When Zn₆S₅Se in P3m1 is calculated with PBEsol, the computed min. direct gap is 1.571 eV.

We ran PBE on Sc₃InAlN₅ in R3m and found that its computed min. direct gap is 1.658 eV.

When In₃AlO₆ in R3 is calculated with GW (G0W0@PBEsol), the computed min. direct gap is 3.317 eV.

We ran PBE on a freestanding sheet of BiSbSe₃ and found that its computed min. direct gap is 1.081 eV.